DFT results

HSE06 run on orthorhombic ordered Be₂Hf₀.₂₅Zr₀.₇₅ (Fmmm, No. 69) finished: calculated band gap = 0.00 eV
WC run on orthorhombic ordered Hf₀.₂₅Zr₀.₅Ti₀.₂₅O₂ (C222, No. 21), +3% biaxial (010) strain at constant perpendicular cell length finished: calculated smallest direct gap = 2.773 eV
r2SCAN run on triclinic Cs₂PbO₂ (P1̄, No. 2) finished: hole mass (harmonic mean over directions) = 2.248 m_e
HSE12 run on Mg3N2 (P63/mmc) finished: calculated band gap = 2.85 eV [measured: Mg3N2 (anti-bixbyite, Ia-3): band gap 2.8 eV]
HSE06 run on monoclinic ordered Cs₂Mg₀.₅Cd₀.₅Ge (C2/m, No. 12) finished: calculated band gap = 0.69 eV
GAM run on BaSrCl4 (P4/mmm) finished: static dielectric constant = 8.4
PET-MAD-S 1.6 (machine-learned potential) run on rhombohedral ordered AlP₀.₄As₀.₂Sb₀.₄ (R3m, No. 160), ordering with R3m symmetry, 21% of pairs unlike finished: volume = 24.4 Å³ per atom
PBEsol run on rhombohedral InGa₃Al₃Sb₇ (R3m, No. 160) finished: volume = 29.8 Å³ per atom